## Ag₂Cu₃AuSn₂ in Pm, -1% equibiaxial strain in (001)
LDA results
longest distance from Cu to its first shell of neighbours: 3.029 Å
strain normal to the (001) plane: 1.530 %

## Re₂FeCu in Pmm2, under uniaxial strain of -2.4% in the [001] direction
PBE results
longest distance from Cu to its first shell of neighbours: 2.704 Å
mean transverse strain: 0.766 %

## Co3Cu2 in Immm, -1.6% uniaxial strain along [100]
LDA results
longest distance from Cu to its first shell of neighbours: 2.471 Å
mean transverse strain: 0.524 %

## Ag3Cu3Sn2 in Pm, -3% biaxial strain in the (001) plane
PBEsol results
longest distance from Cu to its first shell of neighbours: 3.103 Å
strain normal to the (001) plane: 4.861 %